First-principles data

formula; symmetry; case; functional; remark; highest optical phonon frequency at Γ [cm⁻¹]
Ta3Mn; No. 123; -; PET-OMAD-S (machine-learned potential); without LO-TO splitting; 219
LiCa2PSe; No. 123; (001) plane strained biaxially by -4.5%, remaining dimensions unchanged; DFT (PBEsol); without LO-TO splitting; 714
BaRh2GaAs; No. 107; (100) plane strained biaxially by -0.5%; DFT (PBEsol); without LO-TO splitting; 267
Cs3KLi2P2; No. 6; -; r2SCAN+D4; without LO-TO splitting; 518